Simulation summary

compound  symmetry  system  theory  remark  result
anatase-type TiO$_{2}$ containing 1 interstitial Li and 1 Ti-site Al for every 16 formula units  -  lowest-energy configuration found, zero stress, space group C2, axes of the ideal anatase cell with a ≤ b  PBEsol on r2SCAN+rVV10 geometries  this method missed its lab check  optical permittivity along a 6.56; optical permittivity along b 6.56; optical permittivity along c 6.02
TiC  Fm-3m  Cu impurity, element-rich limits at μ$_{i}$ = μ$_{i}$(pure element) or where a vacancy formation energy reaches zero, other compounds neglected  RPBE on r2SCAN geometries  the same calculation in r2SCAN missed its lab check  equilibrium activation energy of diffusion by C vacancies, from its most stable site (Ti-rich) 2.38 eV; equilibrium activation energy of diffusion by C vacancies, from its most stable site (C-rich) 2.88 eV
scission of surface-bound Ru(C$_{2}$H$_{5}$)(CO) into surface-bound Ru(C$_{2}$H$_{5}$) and CO on Ru(10-11)  -  -  harmonic transition-state theory on r2SCAN+rVV10//rev-vdW-DF2  the same calculation in rev-vdW-DF2 missed its lab check on barriers  log10 of the forward rate constant in s⁻¹ (200 °C) 11.7; log10 of the forward rate constant in s⁻¹ (300 °C) 11.9; log10 of the forward rate constant in s⁻¹ (400 °C) 12.1; log10 of the backward rate constant in s⁻¹ (300 °C, per site at unit coverages) 9.1
monoclinic (P21/c) Hf0.5Zr0.5O2 with Ti on 9.38% of the cation sites  -  stress-free, one quasi-random Zr15Hf14Ti3O64 cell  r2SCAN+rVV10  -  mean Born effective charge of Ti 5.12 e; mean Born effective charge of Hf 5.23 e; mean Born effective charge of Zr 5.29 e; mean Born effective charge of O -2.62 e
gaseous Ru(CO)4(PH3)  -  name: tetracarbonyl(phosphine)ruthenium  B2GP-PLYP-D3(BJ)//ωB97X-D3(BJ)  not checked against measurements  vertical ionization energy 8.17 eV; adiabatic ionization energy 7.32 eV
hydrolytic Ge–Si cleavage facilitated by aqueous F⁻ in a Ge(SiH$_{3}$)(OH)$_{2}$-SiH$_{3}$ cluster representing SiGe  -  3 additional explicit H₂O, etchant at 1 mol L⁻¹, associative reaction path  ωB97M-V/SMD//B3LYP-D4  this method missed its lab check  electronic energy of the product complex relative to the separated reactants -68.0 kJ/mol
thermal ALD of Ir on Ir(111) from Ir(Me-amd)(CO)2, then CH3OH  -  doses: 10 Pa for 2 s then 100 Pa for 10 s, with 5 s purges, Me-amd: N,N'-dimethylacetamidinate  a mean-field microkinetic model on RPBE//rev-vdW-DF2 (worse than guessing on published processes)  this model missed its lab check; the model has no sink for the precursor's carbon, so any that stays limits growth; unlimited, CVD-like growth from an endless supply of gas, with solid C favoured  net Ir growth per cycle (300 °C) 0.20 atoms/nm²
platinum ad-atom on a free-standing InSe sheet one layer thick  -  -  rev-vdW-DF2  such values missed their lab check  transition level above valence band (+1/0) -0.09 eV; transition level below conduction band (+1/0) 1.55 eV; transition level relative to the vacuum level (+1/0) -6.25 eV
the aqueous cleavage of the Al-O bond of [Al(OH)3-OSi(OH)3]⁻ (a cluster model of a silicate of Al) by HF with H3O⁺  -  3 further explicit waters, etchant at 1 mol/L, its parts already together, a path on which the metal first binds the new group  PBE0-D3(BJ)/SMD//B3LYP-D4  this method missed its lab check; the change with temperature is unreliable; the metal has fewer neighbors than in many solids, so may react far more easily than its film; the metal may hold too few waters; ωB97M-V's barriers on metals are below measured ones; forms with a further bridge, which can be much lower, were left out  log10 of the Eyring rate per bond in s⁻¹ (80 °C, 1 mol/L of preassociated etchant) 5.5
Al$_{3}$Cu$_{2}$  P-3m1  -  RPBE//rev-vdW-DF2  -  harmonic enthalpy of formation at 298 K -0.154 eV/atom
polar Pca2_1 HfO$_{2}$(001) slab between the Ta faces of two TaC(111) electrodes shorted together  -  t$_{FE}$ = 8 cation layers, B1-TaC strained to the FE lattice, abrupt monodomain model, P vs. cubic fluorite  r2SCAN+rVV10  not checked against measurements  out-of-plane zero-field polarization of the structure in the film's middle (counted from cubic fluorite) 60.4 μC/cm²; electric displacement field in the film's middle 62.0 μC/cm²; out-of-plane strain in the film's middle (relative to the bulk at the same in-plane lattice) -0.3 %; mean out-of-plane polar cation-anion offset in the bulk 0.29 Å
the reaction CH2CNCH2* → CH2NC* + CH2* on Si-terminated CoSi2(111)  -  -  optB88-vdW//rev-vdW-DF2  not checked against measurements  reaction energy (each species adsorbed separately) 0.12 eV
Au  Fm-3m  vacancy of Au, in the lowest form on its migration path  RPBE  the same calculation in PBEsol missed its lab check  relaxation volume -7.7 Å³
4H-SiC  P63mc  Ni on Si's site, 4H polytype, hexagonal (h) Si site, charge -1, 3 unpaired electrons, no free-carrier scattering, 1e20 defects/cm³, averaged over directions  r2SCAN + T-matrix and Boltzmann transport  this method missed its lab check on dopants that give free carriers; the defect's scattering is probably a little low; leaves out scattering by the defect's spin or reorientation  lattice thermal conductivity at 300 K (free paths limited by boundaries to 20 nm) 25.0 W/(m K); lattice thermal conductivity at 300 K (free paths limited by boundaries to 100 nm) 53.7 W/(m K); lattice thermal conductivity at 300 K (free paths limited by boundaries to 1000 nm) 102 W/(m K)
amorphous In$_{2}$O$_{3}$  -  In atom (bonded to 6 O; to 5 O without the defect; 3.78 Å from the defect) at interstitial H (charge -1; as H on metal; nearest metals In at 1.9 Å, In at 2.0 Å, In at 2.8 Å, In at 2.8 Å and In at 3.1 Å)  r2SCAN  such values missed their lab check, which had only other elements; a learned potential made the glass; usually not the lowest form at this charge; includes a lasting rearrangement of the glass  quadrupole coupling C_Q of ¹¹⁵In 129 MHz; field-gradient asymmetry η 0.49
substrate-free alpha-Al$_{2}$O$_{3}$ film (R-3c corundum) with (0001) orientation and 4 layers of cations  -  indices in the a, b, c = 4.8, 4.8, 13.0 Å setting, adsorbate-free  PBEsol on r2SCAN+rVV10 geometries  not checked against measurements  surface energy (mean of both faces) 1.86 J/m²; energy relative to the bulk α (corundum, R-3c) phase 566.1 meV per cation; magnitude of the difference between its faces' vacuum levels 0.00 eV
amorphous HfO2 with 6.7 OH per nm²  -  reaction O-[C5H13O2Si]* + Hf(NMe2)4 → O-Hf(NMe2)3* + [C5H13O2Si]NMe2* (Hf(NMe2)4 = tetrakis(dimethylamido)hafnium) at a full inhibitor layer of trimethoxy(propyl)silane (bound by Si(nPr)(OMe)3 + H* → SiC5H13O2* + CH4O; 2.5 per nm²), less one molecule per cell,, 1.19 nm² cell  r2SCAN+rVV10  not checked against measurements; from a constrained structure, not a true saddle; one patch of a glass that a learned potential made; the true top may be higher  transition-state energy (relative to the separated reactants) 0.48 eV; activation barrier (from the adsorbed state) 1.41 eV
SiI$_{2}$⁺ + O dissociation pathway of isolated SiOI$_{2}$⁺  -  -  ωB97M-V//ωB97X-D3(BJ)  not checked against measurements  dissociation energy at 0 K 4.29 eV
production of NO⁻ plus Fe(CO)(NO) by dissociative attachment of a free electron to vapor-phase Fe(CO)(NO)$_{2}$  -  -  B2GP-PLYP-D3(BJ)//ωB97X-D3(BJ)  not checked against measurements  thermochemical threshold energy at 0 K 1.76 eV
gas-phase DEA reaction PH(SiH$_{3}$) + e⁻ → P(SiH$_{3}$) + H⁻  -  -  CCSD(T)//ωB97X-D3(BJ)  not checked against measurements  thermochemical threshold energy at 0 K 2.50 eV
gas-phase reaction Cu(hfac)(CNMe) → Cu(hfac) + CNMe  -  CNMe: methyl isocyanide, hfac: hexafluoroacetylacetonato  a collision-limit estimate on PBE0-D3(BJ)  not checked against measurements  log10 of an upper bound on the high-pressure rate constant in s⁻¹ (200 °C) -4.7; log10 of an upper bound on the high-pressure rate constant in s⁻¹ (300 °C) -0.9; log10 of an upper bound on the high-pressure rate constant in s⁻¹ (400 °C) 1.7
AlN(0001) with a full mixed monolayer on the first-layer Al atoms (75% NH$_{2}$, 25% NH$_{3}$)  -  band of the symmetric N-H stretch of weakly hydrogen-bonded NH2 bonded to Al (6 modes per cell), cell area 1.0 nm²  r2SCAN+rVV10  the slab has an unscreened polarization field  harmonic wavenumber (intensity-weighted mean) 3482 cm-1; harmonic wavenumber with D in place of H 2517 cm-1
Ga$_{3}$Pt$_{5}$  Cmmm  structure optimized with r2SCAN, axes chosen so that b > a > c  r2SCAN + Boltzmann transport with a constant relaxation time  this method missed its lab check on Hall coefficients for a constant mean free path; the lattice has imaginary phonons at 295 K in one or more functionals; so anisotropic that a polycrystal's value can lie far from the mean  ordinary weak-field Hall coefficient at 295 K (negative if electron-like) (field along a) -1.05 ×10⁻¹⁰ m³/C; ordinary weak-field Hall coefficient at 295 K (negative if electron-like) (field along b) -1.91 ×10⁻¹⁰ m³/C; ordinary weak-field Hall coefficient at 295 K (negative if electron-like) (field along c) -0.329 ×10⁻¹⁰ m³/C; ordinary weak-field Hall coefficient at 295 K (negative if electron-like) (averaged over directions) -1.10 ×10⁻¹⁰ m³/C
amorphous phase of In-Ga-Zn-O with 1:1:2 cation stoichiometry  -  H atom (neighbours In at 1.71 Å (which has 4 O), Zn at 1.84 Å (3 O); nearest O at 2.58 and 2.58 Å; H at 2.23 Å) at an O vacancy holding two H (charge 0; as two H on metals; the missing O was bonded to 2 In and 2 Zn; nearest metals Zn at 2.1 Å, Zn at 2.2 Å, In at 2.2 Å, In at 2.5 Å and Zn at 3.5 Å)  r2SCAN  such values missed their lab check, which had only other elements; a learned potential made the glass  quadrupole coupling C_Q of ²H 0.087 MHz; field-gradient asymmetry η 0.07
surface reaction CH$_{3}$C(ads) → CH$_{3}$(ads) + C(ads) on aluminum-terminated γ-TiAl(110)  -  -  rev-vdW-DF2  -  C-C distance in the transition state (breaking bond) 2.15 Å; magnitude of the transition state's imaginary frequency (rigid slab) 553 cm-1; net Bader charge on the adsorbate in the transition state -2.27 e; zero-point correction to the forward barrier -0.07 eV
O$_{3}$ at the β-Si$_{3}$N$_{4}$(0001) surface with F and NH densities of 6.0 and 6.0 per nm²  -  coverage 0.67 × 10¹⁴ cm⁻², molecular state  r2SCAN+rVV10  the gap nearly closes, so it's sensitive to the cell and method  net Bader charge on the adsorbate -0.06 e; vacuum level shift on adsorption -0.04 eV
ZrP  Fm-3m  -  TASK  not checked against measurements  product ρλ of resistivity and mean free path (constant mean free path) 9.41 ×10⁻¹⁶ Ω m²
Cu(100) with a terrace Cl coverage of 3.9 nm⁻²  -  etch step *CuCl + *Cl → CuCl2(g) (the Cu is an adatom, and takes Cl from the terrace), 1.01 nm² surface cell  r2SCAN+rVV10  not checked against measurements; a higher saddle may lie on the way  activation barrier 0.19 eV; reverse barrier (from the adsorbed products) 0.27 eV
heavily bromine-doped ZnO (P63mc, 6.25% of the oxygen replaced, 2.6×10²¹ dopant atoms/cm³)  -  periodically repeated neutral dopants, lattice constants fixed at the undoped r2SCAN values, no SOC  HSE06 on r2SCAN geometries  this method missed its lab check  rise of the absorption edge (undoped host with as many electrons in rigid bands) 1.999 eV; optical effective mass (undoped host with as many electrons in rigid bands) 0.550 m_e; unscreened plasma energy (undoped host with as many electrons in rigid bands) 2.57 eV
NiSi  Pnma  freestanding (010) thin film (t = 0.17 nm), 1 ML, T = 300 K, I ∥ [100]  r2SCAN  not checked against measurements; as cut, the layer is separate chains rather than a bonded sheet; partly reconstructed from the ideal cut  ballistic conductance per width (Fermi level shifted by -0.2 eV) 3.15 G₀/nm; ballistic conductance per width (Fermi level shifted by -0.1 eV) 2.48 G₀/nm; ballistic conductance per width (Fermi level shifted by +0.1 eV) 1.30 G₀/nm; ballistic conductance per width (Fermi level shifted by +0.2 eV) 1.32 G₀/nm
α-quartz SiO$_{2}$  P3$_{2}$21  Cu–Al complex ($\mathrm{Cu_{i}}$–$\mathrm{Al_{Si}}$), charge -1, spin 1/2, about C2 symmetry, nucleus: O with 2 Si at 1.62 Å, 4.59 Å from the atom with the most spin, mean of 2 alike  PBEsol on HSE06 geometries  this charge is never the stable one  isotropic ¹⁷O hyperfine coupling a -6.12 MHz; axial ¹⁷O hyperfine coupling b (A∥ = a + 2b) -1.36 MHz; quadrupole coupling eQVzz/h of ¹⁷O -4.72 MHz; net spin on the atom (in its Voronoi cell) 0.009 electrons
Ta in place of one Si atom 2.7 Å below the Si-terminated IrSi(011) surface  -  axes b < a < c  rev-vdW-DF2  this method missed its lab check on pure metals; a whole plane shifted sideways, so it may depend on the slab's size  substitution energy (Ta taken from solid Ta, Si returned to solid Si) 0.55 eV